compound  space group  case  theory  remark  surface energy γ [J m⁻²]
B31 NiSi(100) slab  -  13.0 Å film  SevenNet-0 (machine-learned potential)  -  1.68
aurostibite (AuSb₂)  -  (001) face, 6.7 Å film  PET-OMat-S (machine-learned potential)  -  0.39
3C-AlN(110) slab  -  15.5 Å film  PBEsol  -  2.42
Pb3Se2Te  I4/mmm  (110) surface, 6.2 Å film  PBE  doubtful: it includes the strain energy of another functional's geometry  0.08
alpha-cristobalite GeO₂(001) slab  P4₁2₁2  5.4 Å film  PBEsol  -  1.57
zinc-blende ZnO(110) slab  -  6.4 Å film  rigid-ion Morse (force field)  -  1.29
rhombohedral ordered Mg₀.₅Zn₀.₅O(112̄0) slab  R3̄m  9.0 Å film  rigid-ion Morse (force field)  -  1.97
rock-salt InN  Fm-3m  (110) surface, 8.2 Å film  LDA  doubtful: it includes the strain energy of another functional's geometry  1.85
orthorhombic intermetallic VMo₄(010) slab  Fmmm  6.7 Å film  MACE-MPA-0 (machine-learned potential)  -  2.85
HfTiSi2  Pmc21  (010) surface, 5.1 Å film  MACE-MPA-0 (machine-learned potential)  -  2.16
PtCu2  P-3m1  (11-20) surface, 4.0 Å film  LDA (VWN)  doubtful: it includes the strain energy of another functional's geometry  2.33
trigonal Te(0001) slab  -  10.0 Å film  BLYP  doubtful: it includes the strain energy of another functional's geometry  0.30